We ran DFT (r2SCAN) on a nanosheet of Mo2SSe3 (ε_biax = +0.8% in plane) and found that its electron effective mass m* is 0.46 m_e.
We ran DFT-PBE on Sn3Ge5C2 in Imm2 (-3% biaxial strain parallel to (001)) and found that its volume per atom is 21 Å³/atom.